DFT results

Within r2SCAN, ScRhAu2 (I4/mmm) is found to have a mean Bader basin volume (Sc) of 9.9 Å³, a mean Bader basin volume (Rh) of 18.1 Å³ and a mean Bader basin volume (Au) of 19.3 Å³.
Cu3InTiS4 (P2_1/m) was studied in r2SCAN, where its mean Bader basin volume (Cu) equals 12.8 Å³, its mean Bader basin volume (In) equals 32.5 Å³, its mean Bader basin volume (Ti) equals 9.9 Å³ and its mean Bader basin volume (S) equals 26.9 Å³.
Within r2SCAN+U+rVV10, NaFeCl4 (P2_12_12_1) is found to have a mean Bader basin volume (Na) of 9.9 Å³, a mean Bader basin volume (Fe) of 10.8 Å³ and a mean Bader basin volume (Cl) of 32.0 Å³.
Within r2SCAN, Sr2Mg12Sn7 (P-6) is found to have a mean Bader basin volume (Sr) of 22.0 Å³, a mean Bader basin volume (Mg) of 8.1 Å³ and a mean Bader basin volume (Sn) of 56.3 Å³.